First-principles data

Mn4ZrLa in F-43m, #216, superlattice with 1/1 periodicity by PBEsol+DMFT -> largest lasting magnetic moment of any d shell in the paramagnetic regime 1.600 μ_B, highest instantaneous on-site magnetic moment of the d electrons 2.563 μ_B, mass enhancement m*/m 3.128
AuPd2W in R-3m, #166 by PBEsol+DMFT -> largest lasting magnetic moment of any d shell in the paramagnetic regime 0.040 μ_B, highest instantaneous on-site magnetic moment of the d electrons 0.744 μ_B, mass enhancement m*/m 1.035
RuN2 in Pnnm by PBEsol+DMFT -> largest lasting magnetic moment of any d shell in the paramagnetic regime 0.156 μ_B, highest instantaneous on-site magnetic moment of the d electrons 1.468 μ_B, mass enhancement m*/m 1.197
Ti2In2N in R-3m by PBEsol+DMFT -> largest lasting magnetic moment of any d shell in the paramagnetic regime 0.133 μ_B, highest instantaneous on-site magnetic moment of the d electrons 1.569 μ_B, mass enhancement m*/m 1.179
VNbLaSi2C in P4/mmm, #123, superlattice with 1/1 periodicity by PBEsol+DMFT -> largest lasting magnetic moment of any d shell in the paramagnetic regime 0.464 μ_B, highest instantaneous on-site magnetic moment of the d electrons 1.859 μ_B, mass enhancement m*/m 1.334
VHfTe4 in P-3m1, #164, superlattice with 1/1 periodicity by PBEsol+DMFT -> largest lasting magnetic moment of any d shell in the paramagnetic regime 1.634 μ_B, highest instantaneous on-site magnetic moment of the d electrons 2.353 μ_B, mass enhancement m*/m 2.566
GaNi3Te2, atomically thin sheet, 2L, θ = 180°, Te atop Ni by PBEsol+DMFT -> largest lasting magnetic moment of any d shell in the paramagnetic regime 0.084 μ_B, highest instantaneous on-site magnetic moment of the d electrons 0.999 μ_B, mass enhancement m*/m 1.316
PbCoMnZr in F-43m, #216 by PBEsol+DMFT (remark: not the ground state; doubtful: the result may owe much to the strain of another method's geometry) -> largest lasting magnetic moment of any d shell in the paramagnetic regime 3.061 μ_B, highest instantaneous on-site magnetic moment of the d electrons 3.284 μ_B
W2Nb2C3 in C2/m, #12 by PBEsol+DMFT -> largest lasting magnetic moment of any d shell in the paramagnetic regime 0.046 μ_B, highest instantaneous on-site magnetic moment of the d electrons 1.661 μ_B, mass enhancement m*/m 1.029
Ga2Mn2Se5, atomically thin sheet by PBEsol+DMFT (remark: not the ground state) -> largest lasting magnetic moment of any d shell in the paramagnetic regime 4.476 μ_B, highest instantaneous on-site magnetic moment of the d electrons 4.521 μ_B
ZrTiMn4 in F-43m by PBEsol+DMFT -> largest lasting magnetic moment of any d shell in the paramagnetic regime 0.710 μ_B, highest instantaneous on-site magnetic moment of the d electrons 2.132 μ_B, mass enhancement m*/m 1.699
CuIr4Fe3 in P4/mmm, #123 by PBEsol+DMFT (remark: not the ground state) -> largest lasting magnetic moment of any d shell in the paramagnetic regime 2.217 μ_B, highest instantaneous on-site magnetic moment of the d electrons 2.552 μ_B
MnFeNi4GaSi in P4mm, 2 + 2 superlattice by PBEsol+DMFT -> largest lasting magnetic moment of any d shell in the paramagnetic regime 3.324 μ_B, highest instantaneous on-site magnetic moment of the d electrons 3.515 μ_B
Cu4AgCo in Amm2, #38, superlattice with 1/1 periodicity by PBEsol+DMFT -> largest lasting magnetic moment of any d shell in the paramagnetic regime 1.125 μ_B, highest instantaneous on-site magnetic moment of the d electrons 1.645 μ_B, mass enhancement m*/m 2.844
Mn2HfAsP in P4/mmm, #123, superlattice with 1/1 periodicity by PBEsol+DMFT -> largest lasting magnetic moment of any d shell in the paramagnetic regime 0.376 μ_B, highest instantaneous on-site magnetic moment of the d electrons 1.884 μ_B, mass enhancement m*/m 1.398
Ni4Fe in I4/m, #87 by PBEsol+DMFT -> largest lasting magnetic moment of any d shell in the paramagnetic regime 2.454 μ_B, highest instantaneous on-site magnetic moment of the d electrons 2.707 μ_B
SnNi2Sb in Amm2, #38 by PBEsol+DMFT -> largest lasting magnetic moment of any d shell in the paramagnetic regime 0.046 μ_B, highest instantaneous on-site magnetic moment of the d electrons 0.961 μ_B, mass enhancement m*/m 1.224
Ru3Co2Ni in P3m1 by PBEsol+DMFT -> largest lasting magnetic moment of any d shell in the paramagnetic regime 0.967 μ_B, highest instantaneous on-site magnetic moment of the d electrons 1.687 μ_B, mass enhancement m*/m 2.065
PdPtFe2SiGe in P4mm, #99, superlattice with 1/1 periodicity by PBEsol+DMFT -> largest lasting magnetic moment of any d shell in the paramagnetic regime 1.506 μ_B, highest instantaneous on-site magnetic moment of the d electrons 2.136 μ_B, mass enhancement m*/m 3.354
L12 Ir3Nb by PBEsol+DMFT -> largest lasting magnetic moment of any d shell in the paramagnetic regime 0.000 μ_B, highest instantaneous on-site magnetic moment of the d electrons 1.690 μ_B, mass enhancement m*/m 1.011
cubic perovskite NbSrO3 in Pm-3m, #221 by PBEsol+DMFT -> largest lasting magnetic moment of any d shell in the paramagnetic regime 0.200 μ_B, highest instantaneous on-site magnetic moment of the d electrons 1.493 μ_B, mass enhancement m*/m 1.230
Co6TiTa in P4/nmm, #129, superlattice with 2/2 periodicity by PBEsol+DMFT -> largest lasting magnetic moment of any d shell in the paramagnetic regime 0.401 μ_B, highest instantaneous on-site magnetic moment of the d electrons 1.614 μ_B, mass enhancement m*/m 1.586
TaHfCrC3 in Imm2, #44 by PBEsol+DMFT -> largest lasting magnetic moment of any d shell in the paramagnetic regime 1.678 μ_B, highest instantaneous on-site magnetic moment of the d electrons 2.421 μ_B
Ni4GeSi in P4/mmm by PBEsol+DMFT -> largest lasting magnetic moment of any d shell in the paramagnetic regime 0.046 μ_B, highest instantaneous on-site magnetic moment of the d electrons 0.987 μ_B, mass enhancement m*/m 1.224
FeV2 in I4/mmm, #139 by PBEsol+DMFT -> largest lasting magnetic moment of any d shell in the paramagnetic regime 0.375 μ_B, highest instantaneous on-site magnetic moment of the d electrons 1.863 μ_B, mass enhancement m*/m 1.488
V2Ru3Ir3 in R-3m, 2 + 2 superlattice by PBEsol+DMFT -> largest lasting magnetic moment of any d shell in the paramagnetic regime 0.148 μ_B, highest instantaneous on-site magnetic moment of the d electrons 1.829 μ_B, mass enhancement m*/m 1.154
NiCo in P4/nmm, #129, superlattice with 2/2 periodicity by PBEsol+DMFT -> largest lasting magnetic moment of any d shell in the paramagnetic regime 0.848 μ_B, highest instantaneous on-site magnetic moment of the d electrons 1.629 μ_B, mass enhancement m*/m 2.235
Cr2P (dichromium phosphide) in Fm-3m, #225 by PBEsol+DMFT -> largest lasting magnetic moment of any d shell in the paramagnetic regime 1.665 μ_B, highest instantaneous on-site magnetic moment of the d electrons 2.515 μ_B, mass enhancement m*/m 3.563
W6CrV in Pmmn, #59, superlattice with 2/2 periodicity by PBEsol+DMFT -> largest lasting magnetic moment of any d shell in the paramagnetic regime 0.144 μ_B, highest instantaneous on-site magnetic moment of the d electrons 1.875 μ_B, mass enhancement m*/m 1.090
ordered Zr1.5Ti1.5Sn in P-6m2, #187, superlattice with 1/1 periodicity by PBEsol+DMFT -> largest lasting magnetic moment of any d shell in the paramagnetic regime 0.323 μ_B, highest instantaneous on-site magnetic moment of the d electrons 1.691 μ_B, mass enhancement m*/m 1.215
Pd3Sc2Sm in P4/mmm, #123 by PBEsol+DMFT -> largest lasting magnetic moment of any d shell in the paramagnetic regime 0.000 μ_B, highest instantaneous on-site magnetic moment of the d electrons 0.751 μ_B, mass enhancement m*/m 1.005
PtRuFe in I4mm, #107 by PBEsol+DMFT (remark: not the ground state) -> largest lasting magnetic moment of any d shell in the paramagnetic regime 1.174 μ_B, highest instantaneous on-site magnetic moment of the d electrons 2.153 μ_B, mass enhancement m*/m 2.124